First-principles data

crystal & space group & functional & remark & structural energy difference relative to the P4/nmm form [meV/atom] \\
\hline
tungsten trisulfide (WS$_3$) & P6/mmm, No. 191 & PET-OMat-S (machine-learned potential) & doubtful: it includes the strain energy of another functional's geometry & 24.55 \\